DFT results

Formula & Space group & System & Functional & Result \\
\hline
TaMo$_{3}$Se$_{6}$Te$_{2}$ & Cm, #8 & uniaxially strained by -1% along [100] & HSE06+D3(BJ) & density of states N(E) averaged over approximately E$_{F}$ ± 0.4 eV 0.282 states/eV per atom \\
Y2PdAu3Ga4 & P-4m2 & on the lattice of Y2PdCu3Ga4 & r²SCAN+rVV10 & density of states N(E) averaged over approximately E$_{F}$ ± 0.2 eV 0.413 states/eV per atom \\